DFT results

- CaO2 in Immm, #71: r2SCAN meta-GGA electrons per atom (filled shells, O 2p) 4.7, band centre from the valence band top (filled shells, O 2p) -3.39 eV
- KNiRuCl6 in P312, #149: r2SCAN+U+rVV10 electrons per atom (filled shells, K 3p) 6.0, band centre from the valence band top (filled shells, K 3p) -12.92 eV, electrons per atom (filled shells, Ni 3d) 8.3, band centre from the valence band top (filled shells, Ni 3d) -4.21 eV, electrons per atom (filled shells, Ru 4d) 6.6, band centre from the valence band top (filled shells, Ru 4d) -2.25 eV
- YAgOSe in P4/nmm, #129: r2SCAN meta-GGA electrons per atom (filled shells, Ag 4d) 9.8, band centre from the valence band top (filled shells, Ag 4d) -3.81 eV, electrons per atom (filled shells, Y 4d) 1.3, band centre from the valence band top (filled shells, Y 4d) -3.60 eV, electrons per atom (filled shells, O 2p) 4.9, band centre from the valence band top (filled shells, O 2p) -3.41 eV
- InAl2Ge2 in P-3m1: r2SCAN meta-GGA electrons per atom (filled shells, Ge 4s) 1.3, band centre from the Fermi level (filled shells, Ge 4s) -8.55 eV, electrons per atom (filled shells, Ge 4p) 3.1, band centre from the Fermi level (filled shells, Ge 4p) -3.22 eV
- YVNi2Sn2 in Pmn21, #31: r2SCAN meta-GGA electrons per atom (filled shells, Y 4d) 2.3, band centre from the valence band top (filled shells, Y 4d) -2.07 eV, electrons per atom (filled shells, V 3d) 3.9, band centre from the valence band top (filled shells, V 3d) -1.51 eV, electrons per atom (filled shells, Ni 3d) 8.8, band centre from the valence band top (filled shells, Ni 3d) -2.06 eV
- Hg2PaF6 in P-31m, #162: r2SCAN meta-GGA electrons per atom (filled shells, F 2p) 5.4, band centre from the Fermi level (filled shells, F 2p) -4.13 eV
- Y2MnAlC in P4/mmm, #123: r2SCAN meta-GGA electrons per atom (filled shells, C 2p) 3.5, band centre from the Fermi level (filled shells, C 2p) -2.73 eV
- BaCuRuO5 in C2/c, #15: r2SCAN+U electrons per atom (filled shells, Ba 5p) 5.9, band centre from the Fermi level (filled shells, Ba 5p) -10.88 eV, electrons per atom (filled shells, Cu 3d) 9.2, band centre from the Fermi level (filled shells, Cu 3d) -3.84 eV, electrons per atom (filled shells, Ru 4d) 5.5, band centre from the Fermi level (filled shells, Ru 4d) -4.94 eV